First-principles data

a-SiO2 (4.1 OH/nm²), surface O atom (bonded to 2 Si; 2.8 Å below the surface's top heavy atom; one of 14 alike) / PBEsol ΔSCF on r2SCAN+rVV10 geometries (remark: its lab check passed, but had no case like this; one small patch, and a learned potential made the glass; the surface is metastable, as it has a lower form) / oxygen 1s ionisation energy referred to the vacuum level and calibrated against one measured line: 538.12 eV / O 1s CLS relative to the substrate component: -0.04 eV
a-Al2O3 (7.2 OH/nm²), O atom (bonded to H and C, and to Al of the surface) of intact adsorbed EtOH, adsorption density 0.90 nm⁻² / r2SCAN ΔSCF on r2SCAN+rVV10 geometries (remark: one small patch, and a learned potential made the glass; the surface is metastable, as it has a lower form) / O 1s XPS binding energy referred to the vacuum level of the surface before adsorption and calibrated to a single measured peak: 539.71 eV / O 1s CLS relative to the substrate component: 3.68 eV / ΔBE_initial(O 1s) vs. substrate peak: 2.75 eV / relaxation contribution to the O 1s chemical shift with respect to the substrate peak: 0.93 eV